Crystal	Space group	Functional	E_f [eV/atom]
Zr3As2 (zirconium arsenide)	Pnma, no. 62	DFT (r2SCAN)	-1.2
Ac-Ir compound AcIr	Cmcm, no. 63	DFT (r2SCAN)	-0.6
Hg2Ge2AsP3	C2, no. 5	DFT (r2SCAN)	0.0
ordered Hf0.5Ti0.5N	R-3m, no. 166	DFT (r2SCAN)	-1.9
Cu3(SeO3)2F2	C2/m	r²SCAN+U+rVV10	-1.1
Ag2MgSnS4 (silver magnesium tin sulfide)	P-42m, no. 111	DFT (r2SCAN)	-0.7
pseudocubic Si3P4	P-43m, no. 215	DFT (r2SCAN)	-0.1
Ba-Ni-Sn compound BaNiSn3	I4mm, no. 107	DFT (PBEsol)	-0.5